Crystal	Symmetry	System	Functional	Remark	Result
InCo8Zr3	P3m1	iron incorporated on the cobalt sublattice (Fe_Co) (site 2 of 4), 1 out of 24	DFT-HSE06	-	DOS within ~0.4 eV of E_F 0.388 states/eV per atom; degree of spin polarisation around E_F 0.80 %; net spin magnetic moment per cell 37.16 Bohr magnetons; maximum site-projected spin moment 3.259 Bohr magnetons
Mo2WNb3 (0 0 1)	Imma	20.3 Å thick film	DFT-HSE06	doubtful: it includes the strain energy of another functional's geometry	surface energy γ 2.99 J/m2
In2MnZr2S6	C2/m	(010) surface, 16.3 Å film	AM05	not the ground state	maximum site-projected spin moment 4.436 Bohr magnetons
AsS2	-	neutral S vacancy (next to 2 As) in a sheet, 30-atom cell, S-rich	PET-OMat-S (machine-learned potential)	doubtful: it relaxed to a cell whose proportions differ from the given one's by over 8%	energy of formation 0.75 eV
Mo3ZrC2N2	C2/m	neutral carbon antisite on the nitrogen site (C_N), 32-atom supercell, referenced to the pure elements	DFT-PBEsol	-	energy of formation 1.85 eV
GaIn2As3	P21	neutral arsenic self-interstitial (As_i), 24-atom supercell, referenced to the pure elements	DFT-PBEsol	doubtful	energy of formation 2.11 eV
Hf2NbC3	P-3m1	Sc substituting for Nb, 1 in 4	DFT (LDA)	-	DOS within ~0.4 eV of E_F 0.212 states/eV per atom
Al2CoTeO8	Cmmm	neutral oxygen vacancy (V_O) (next to 2 Al and 1 Te), 24-atom supercell, referenced to the pure elements	DFT-r2SCAN	-	energy of formation 4.01 eV
YLaNa2Se4	P2/m	neutral lanthanum self-interstitial (La_i), 32-atom supercell, referenced to the pure elements	DFT-PBEsol	-	energy of formation 0.20 eV
BiMgO3	R3	sodium incorporated on the magnesium sublattice (Na_Mg) (site 2 of 2), 1 out of 8	DD-r2SCANH	-	calculated HOMO-LUMO gap 1.653 eV; net spin magnetic moment per cell 1 Bohr magnetons; maximum site-projected spin moment 0.186 Bohr magnetons
NaCl-type yttrium monosulfide (0 0 1)	-	13.6 Å thick film	mBEEF	-	DOS within ~0.2 eV of E_F 0.388 states/eV per atom
AlPt2ScCa (1 0 0)	I-4m2	10.4 Å thick film	DFT-PBEsol	-	DOS within ~0.2 eV of E_F 0.572 states/eV per atom
zinc-blende BeSe	F-43m	C substituting for Se, 1 in 27	DFT-r2SCAN	-	cell length a 5.126 Å; mean distance between the dopant and its 4 nearest neighbours 1.789 Å; ΔV/V (per-atom volumes) -2.108 %
Sc2CuGe2	C2/m	(010) surface, 8.1 Å film	DFT-HSE06	-	calculated bandgap 0.00 eV
Zn2NI	Pnma	tellurium incorporated on the iodine sublattice (Te_I), 1 out of 8	DFT-r2SCAN	-	net spin magnetic moment per cell 1 Bohr magnetons; maximum site-projected spin moment 0.417 Bohr magnetons
TiRhCoSn	F-43m	-	DFT-PBEsol	not the ground state	second-order elastic constant C12 178.2 GPa; second-order elastic constant C44 90.84 GPa; maximum site-projected spin moment 1.279 Bohr magnetons; Poisson's ratio (Voigt–Reuss–Hill average) 0.391
Sc3ZrN4	Cmmm	neutral Sc vacancy (site 2 of 2), 32-atom cell, from the pure elements	BEEF-vdW	doubtful: it includes the strain energy of another functional's geometry	energy of formation 5.00 eV
ordered Rb0.5Na0.5PbSb0.25As0.75	Cm	-	DFT-PBEsol	-	K_0 23 GPa
Mo7TaN8	Cm	-	DFT-r2SCAN	-	DOS within ~0.4 eV of E_F 0.379 states/eV per atom
Ca2PdCu4Ge3	P-4m2	neutral Ca vacancy, 30-atom cell, from the pure elements	MACE-MPA-0 (machine-learned potential)	-	energy of formation 3.16 eV
SrCaZrPbO6	R3	-	DFT-PBEsol	-	Hill-averaged shear modulus G_H 61.83 GPa; aggregate Young's modulus Y (VRH) 160.6 GPa; second-order elastic constant C11 242.6 GPa; second-order elastic constant C12 115.8 GPa; second-order elastic constant C13 85.82 GPa; second-order elastic constant C33 168.2 GPa
CdCu2SiS3Se (0 1 0)	Cm	15.5 Å thick film	DFT-HSE06	-	electron affinity χ 3.99 eV
LuVO3	Pnma	(001) surface, 7.7 Å film	DFT-PBEsol	-	net magnetization 0.40 μ_B/atom
Cd3Zr (1 1 1)	Pm-3m	10.0 Å thick film	DFT-HSE06	doubtful	DOS within ~0.2 eV of E_F 0.621 states/eV per atom